Computed values

When the aqueous cleavage of the Si-O bond of Si(OSiH3)(CH3)2-OSiH3 (a cluster model of a low-k organosilicate) by HF with HCl (3 further explicit waters, etchant at 1 mol/L, its parts already together, an alternative to the lowest path found, direct path with no adduct) is calculated with ωB97M-V/C-PCM//B3LYP-D4 (remark: this method missed its lab check), the activation free energy at 25 °C (largest rise from the reactants or any earlier minimum) is 83.5 kJ/mol.

When a Na substitutional on Pb (NaPb) in rock-salt PbS is calculated with HSE06 (remark: this method missed its lab check), the most positive stable charge is 0.00 e and the q_min (lowest stable charge state) is -1 e.

When a V_O defect in the vicinity of the polar-face 4H-SiC/nitrided SiO2 interface (0.4 Å into the amorphous SiO2 from interface 1, the Si face, (0001), of 4H-SiC against nitrided SiO2, total charge 0, reaction: Si-Si + HCl → Si-Cl + H-Si) is calculated with HISS (remark: one path at one site in one model; may include a change elsewhere in the stack; not checked against measurements), the forward reaction barrier is 0.93 eV, the energy of the transition state relative to the final state is 2.10 eV and the reaction energy is -1.17 eV.

We ran HSE06 ΔSCF on r²SCAN+rVV10 geometries on a C atom (in CH3; bonded to 3 H, and to Si of the surface) of reacted AlMe3 (split into C2H6AlBr (with Br from the slab, with no bond to the surface) and CH3 (on Si)) on Si(100)-(2×1), with one Br on each dimer atom (coverage 0.85 per nm²) (remark: not checked against measurements; other products may be lower) and found that its ΔBE(C 1s) vs. C bonded to 3 H and Al in AlMe3(g) is -0.40 eV.

We ran r²SCAN-D4//ωB97X-D3(BJ) on the gas-phase dissociative electron attachment e⁻ + Pt(MeCp)Me2(NH2) → Pt(MeCp)Me2⁻ + NH2 (remark: not checked against measurements) and found that its reaction threshold energy from thermochemistry at 0 K is 0.55 eV.

When gaseous MoH2Cl (name: chlorodihydridomolybdenum) is calculated with binary-encounter-Bethe (BEB) theory on G0W0 levels//ωB97X-D3(BJ) (remark: not checked against measurements), the total electron-impact ionization cross section Q_ion(70 eV) is 10.3 Å², the total electron-impact ionization cross section Q_ion(100 eV) is 9.82 Å², the total electron-impact ionization cross section Q_ion(200 eV) is 7.59 Å², the total electron-impact ionization cross section Q_ion(500 eV) is 4.38 Å² and the total electron-impact ionization cross section Q_ion(1000 eV) is 2.63 Å².

When the reaction C(CH3)3* → H* + CH2C(CH3)2(g) (β-hydride elimination; the group's β H atom goes to the In atom that bore the alkyl) at two bonded surface atoms (In-C(CH3)3 and bare P) on otherwise clean InP(111)A-2×2 (1.80 nm² surface cell) is calculated with r²SCAN+rVV10 (remark: not checked against measurements), the energy of reaction to the separated products is 1.25 eV, the energy of reaction to the adsorbed products (desorption not included) is 0.52 eV and the ΔE_des of the gaseous product is 0.74 eV.

When an O atom (bonded to 4 Zn; 2.57 Å from the defect) at an O vacancy holding two H (charge 0; as two H on metals; the missing O was bonded to 4 Zn; nearest metals Zn at 2.0 Å, Zn at 2.1 Å, Zn at 2.4 Å, Zn at 2.8 Å and Zn at 2.9 Å) in amorphous Ga-Zn mixed oxide with a molar Ga-to-Zn ratio of 1:5 is calculated with HSE06 on r²SCAN geometries (remark: such values missed their lab check; a learned potential made the glass; includes a lasting rearrangement of the glass), the ¹⁷O quadrupole coupling C_Q (eQV_zz/h) is 2.41 MHz.

When 4H-SiC:Ti (P63mc, [Ti] = 1.3×10²¹ cm⁻³, 2.78% of Si sites) (neutral dopant in a periodic supercell, quasi-cubic site with 4 C neighbors, undoped r2SCAN lattice parameters, 3m site symmetry, without SOC) is calculated with HSE06 on r²SCAN geometries (remark: not checked against measurements; another form is close in energy, and other methods may prefer it), the conduction band edge shift ΔEc on doping (lowest split level) is -0.183 eV, the fraction of conduction-band-edge spectral weight in the lowest of the split levels is 53 %, the energy shift on doping of the second-lowest component of the split conduction band minimum is 0.096 eV and the spectral weight carried by the second-lowest level arising from the conduction-band-edge splitting is 35 %.

We ran r²SCAN with semicore states on an O atom (bonded to 3 In and 1 Zn at 2.00 to 2.33 Å) in amorphous In-Zn mixed oxide with a molar In-to-Zn ratio of 5:1 (defect-free, melt-quenched sample 6) (remark: such values missed their lab check; a learned potential made the glass) and found that its ¹⁷O quadrupole coupling C_Q (eQV_zz/h) is 3.79 MHz.

We ran r²SCAN on Ir_i in amorphous HfAl2O5 (charge state +2, ground-state site in each structural model, averaged over models) (remark: a learned potential made the glass) and found that its Ir Bader charge is 0.88 e and its N↑ − N↓ is 1 μB.

When an ordered monolayer of the thiol C7H8S (R-SH → RS* + H*, R = benzyl, H* on a surface anion) on bare GaN(10-10) is calculated with optB88-vdW on rev-vdW-DF2 geometries (remark: this kind of calculation missed its lab check), the molecular areal density of lowest energy per molecule (candidates 2.43, 3.04 and 4.06) is 2.43 molecules/nm².